DFT results

Q: What does PBEsol+D3(BJ) give for tetragonal SiS₂ (silicon disulfide) (I4/mcm) (remark: doubtful: it relaxed to a cell whose proportions differ from the given one's by over 8%)?
A: The computed bandgap energy is 2.09 eV.

Q: What does r2SCAN meta-GGA give for rhombohedral InMg₂O₆V (R3)?
A: The hole effective mass (harmonic mean over directions) is 1.276 mₑ.